Simulation summary

Compound & Space group & System & Method & IP [eV] \\
\hline
orthorhombic PtGeTe & Pca21 & (010) face, 18.9 Å thick & r²SCAN & 5.07 \\